{"compound": "gaseous CoCl2(PH3)", "system": "name: dichloro(phosphine)cobalt", "method": "ωB97X-D3(BJ)", "center–ligand internuclear distance R(Co–Cl) [Å]": 2.147, "distance between the cobalt and phosphorus atoms [Å]": 2.403, "θ(Cl–Co–Cl) [deg]": 155, "smallest angle subtended at cobalt by its chlorine and phosphorus neighbours [deg]": 99, "largest ∠Cl–Co–P [deg]": 106}
{"compound": "intermediate in the gas-phase ligand-exchange reaction CoCl2 + BH3 → CoHCl + BH2Cl", "system": "quartet, with both the old and the new bonds", "method": "ωB97X-D3(BJ)", "Co–Cl distance (bond broken in the reaction) [Å]": 2.36, "Mayer bond order of the Co–Cl bond broken in the reaction": 0.49, "B–H distance (bond broken in the reaction) [Å]": 1.27, "Mayer bond order of the B–H bond broken in the reaction": 0.72, "separation of the cobalt and hydrogen atoms between which the reaction forms a bond [Å]": 1.85, "bond order (Mayer) of the Co–H bond formed on going from reactants to products": 0.27}
{"compound": "the transition state of the gas-phase abstraction CoCl2 + SiH3 → CoCl + SiH3Cl", "system": "triplet path", "method": "ωB97X-D3(BJ)", "breaking cobalt–chlorine bond distance [Å]": 2.13, "Mayer bond order of the breaking Co–Cl bond": 0.74, "incipient Si–Cl bond distance [Å]": 2.46, "Mayer bond order of the forming Si-Cl bond": 0.49}
{"compound": "gas-phase protolysis Co(tmeda)Cl2 + CH3OH → Co(tmeda)(CH3O)Cl + HCl", "system": "tmeda: tetramethylethylenediamine", "method": "ωB97X-D3(BJ)", "length of the first reactant's cobalt–chlorine bond undergoing reaction [Å]": 2.21, "Co-Cl Mayer BO (reacting bond, reactant 1)": 0.85, "Hirshfeld charge of Co in the first reactant [e]": 0.26, "internuclear distance of the reacting H–O bond in the second reactant [Å]": 0.96, "Mayer bond order of the reacting H-O bond in the second reactant": 0.98}